Simulation summary

Formula  Symmetry  Theory  Distance to the next valence band [eV]
KTlCdF6  P312  r2SCAN  0.00
SrCaS2  P6_3/mmc, hexagonal  r2SCAN+rVV10  0.25
Ag2ScGaS4  I-4, tetragonal  r2SCAN  0.21
GaPSe2S2  P1, triclinic  r2SCAN+rVV10  0.51
CaAg6Cl8  P-3  r2SCAN+rVV10  0.00
Dy2Be2GeO7  P-42_1m, tetragonal  r2SCAN  0.00
BaCd2(PO4)2  R-3, rhombohedral  r2SCAN  0.00
NH4HS2O7  P2_1/c, monoclinic  r2SCAN+rVV10  0.00